We ran r2SCAN molecular dynamics on the recoil ejection of CuF from the surface of pristine Cu(111) after an uptake of 4.6 F atoms nm⁻² (kick along the outward normal to the group CuF as a whole with ligands that it shared with its neighbours, which has 9 Cu-Cu and 2 F-Cu bonds to the surface and whose Cu lies 1.45 Å below the highest atom, 0.66 nm² cell at 0 K, one trajectory after a recoil of 5.387 eV) (remark: may be off, as the trajectory didn't conserve energy well) and found that its normal kinetic energy of CuF at 155.03 fs is 0.87 eV.